Task: estimate the transition-state theory on rev-vdW-DF2//r²SCAN+rVV10 result for butanethiol adsorbed on amorphous HfO2 with 6.7 OH per nm² (1.19 nm² cell, gas at 10 Pa) (remark: not checked against measurements; one patch of a glass that a learned potential made).
Answer: log10(equilibrium coverage) of the molecularly adsorbed species at 250 °C, as a fraction of sites and with reactions neglected -5.5